Calculated properties

compound; system; theory; remark; Bader effective charge of nitrogen in the ground state [e]; N Bader charge (core-hole state, incl. hole charge) [e]
amorphous Si₃N₄ with NH₂ and NH surface densities of 4.3 and 4.3 nm⁻², respectively; "surface N atom (bonded to 2 H and Si, and to Si of the adsorbate; donating an H bond to N; 0.1 Å above the adsorbate-free surface's top heavy atom) beside intact adsorbed Si2Cl6, coverage 0.86 per nm²"; r2SCAN on r2SCAN+rVV10 geometries; "one small patch, and a learned potential made the glass; the surface is metastable, as it has a lower form"; -1.77; -1.56